Crystal & Space group & Case & Method & Remark & Result \\
\hline
tungsten disilicide (WSi₂) & I4/mmm, No. 139 & random substitution of silicon by tungsten, 5.8 defects per 100 lattice sites, i.e. 9% of the Si sublattice & LDA on PBEsol geometries & - & N(E_F) 0.25 states/(eV atom) \\
platinum (Pt) & Fm3̄m, No. 225 & isolated 1.76 nm thick (100) slab, number of atomic layers N = 9 & DFT (PBEsol) & - & N(E_F) 2.20 states/(eV atom) \\
zirconium nitride (ZrN) & Fm3̄m, No. 225 & isolated [100] nanowire with a diameter of 0.63 nm, made, 12-atom Zr₆N₆ repeat unit & RPBE on rescaled r2SCAN geometries & - & N(E_F) 0.387 states/(eV atom) \\
cobalt (Co) & P6₃/mmc, No. 194 & isolated 0.43 nm thick (101̄0) slab, 4 atomic layers thick, outermost Co layer on each side 0.71 Å from the subsurface layer before relaxation & DFT (PBEsol) & - & N(E_F) 1.14 states/(eV atom) \\
molybdenum disilicide (MoSi₂) & I4/mmm, No. 139 & random substitution of molybdenum by silicon, 5.8 defects per 100 lattice sites, i.e. 17% of the Mo sublattice & r2SCAN on PBEsol geometries & - & N(E_F) 0.22 states/(eV atom) \\
cobalt monosilicide (CoSi) & P2₁3, No. 198 & random substitution of silicon by germanium, 6.2 defects per 100 lattice sites, i.e. 12% of the Si sublattice & LDA on PBEsol geometries & - & N(E_F) 0.18 states/(eV atom) \\
ruthenium (Ru) & P6₃/mmc, No. 194 & isolated 1.07 nm thick (0001) slab, 5 layers of atoms, upper face decorated with ordered nitrogen adatoms at an areal density of 7.9 nm⁻² & PBEsol on rescaled r2SCAN geometries & - & Fermi-level DOS normalized per conductor atom 1.01 states/(eV atom) \\
nickel monosilicide (NiSi) & Pnma, No. 62 & isolated [100] nanowire with a diameter of 1.19 nm, made, 48-atom Ni₂₄Si₂₄ repeat unit & RPBE on rescaled r2SCAN geometries & - & N(E_F) 0.479 states/(eV atom) \\
Mo & Im-3m & free-standing 0.63 nm thick (100) film, 4 atomic layers, with 10.1 Cl atoms/nm² adsorbed in an ordered layer on the top face & PBEsol on rescaled r2SCAN geometries & - & Fermi-level DOS normalized per conductor atom 0.558 states/(eV atom) \\
copper dialuminide (CuAl₂) & I4/mcm, No. 140 & isolated [110] nanowire with a diameter of 0.8 nm, made, 30-atom Al₂₀Cu₁₀ repeat unit & PBEsol on rescaled r2SCAN geometries & - & N(E_F) 0.511 states/(eV atom) \\
Ta2Si & I4/mcm & randomly placed Ta vacancies, 6.2 per 100 lattice sites, or 9% of the Ta sites & r2SCAN on PBEsol geometries & - & N(E_F) 0.54 states/(eV atom) \\
Al₂Ca & Fd3̄m, No. 227 & Ca lattice sites left vacant at random, 5.9 defects per 100 lattice sites, i.e. 18% of the Ca sublattice & DFT (PBEsol) & - & N(E_F) 0.59 states/(eV atom) \\
copper (Cu) & Fm3̄m, No. 225 & isolated 1.24 nm thick (111) slab, 6 layers of atoms, upper face decorated with ordered hydrogen adatoms at an areal density of 9 nm⁻² & r2SCAN meta-GGA & - & Fermi-level DOS normalized per conductor atom 0.312 states/(eV atom) \\
titanium aluminide (TiAl) & P4/mmm, No. 123 & random substitution of titanium by aluminum, 5.9 defects per 100 lattice sites, i.e. 12% of the Ti sublattice & LDA on PBEsol geometries & - & N(E_F) 0.72 states/(eV atom) \\
tungsten (W) & Im3̄m, No. 229 & random substitution of tungsten by phosphorus, defect-to-lattice-site ratio 12.0:100 & r2SCAN on PBEsol geometries & - & N(E_F) 0.45 states/(eV atom) \\
aluminum (Al) & Fm3̄m, No. 225 & random substitution of aluminum by silicon, defect-to-lattice-site ratio 12.0:100 & LDA on PBEsol geometries & - & N(E_F) 0.41 states/(eV atom) \\
Al3Sc & Pm-3m & free-standing 0.61 nm thick (100) film, 3 atomic layers, both faces Al-terminated, with 6 H atoms/nm² adsorbed in an ordered layer on the top face & PBEsol on rescaled r2SCAN geometries & - & Fermi-level DOS normalized per conductor atom 0.517 states/(eV atom) \\
nickel monoaluminide (NiAl) & Pm3̄m, No. 221 & isolated [100] nanowire with a diameter of 1.71 nm, made, 56-atom Al₂₈Ni₂₈ repeat unit & PBEsol on rescaled r2SCAN geometries & - & N(E_F) 0.536 states/(eV atom) \\
vanadium disilicide (VSi₂) & P6₂22, No. 180 & isolated 0.84 nm thick (0001) slab, number of atomic layers N = 4 & RPBE on rescaled r2SCAN geometries & - & N(E_F) 0.515 states/(eV atom) \\
RhAl & Pm-3m & randomly placed Al atoms on Rh sites, 6.1 per 100 lattice sites, or 12% of the Rh sites & DFT (PBEsol) & - & N(E_F) 0.39 states/(eV atom) \\
IrSi & Pnma & free-standing 0.83 nm thick (100) film, 9 atomic layers, both faces Si-terminated and cut 1.00 Å above the next Ir layer & r2SCAN meta-GGA & - & N(E_F) 0.507 states/(eV atom) \\
titanium disilicide (TiSi₂) & Fddd, No. 70 & isolated 1.98 nm thick (111) slab, thickness of 32 atomic layers, both outermost layers Si, each 0.28 Å from the subsurface Si layer as cut, lattice parameters ordered a < b < c & RPBE on rescaled r2SCAN geometries & partly reconstructed from the ideal cut & N(E_F) 0.477 states/(eV atom) \\
cobalt disilicide (CoSi₂) & Fm3̄m, No. 225 & isolated [110] nanowire with a diameter of 0.46 nm, made, 5-atom Co₂Si₃ repeat unit & PBEsol on rescaled r2SCAN geometries & functionals differ widely on its moments & N(E_F) 0.794 states/(eV atom) \\
titanium (Ti) & P6₃/mmc, No. 194 & randomly distributed N interstitials, defect-to-lattice-site ratio 3.1:100 & r2SCAN on PBEsol geometries & - & N(E_F) 0.72 states/(eV atom) \\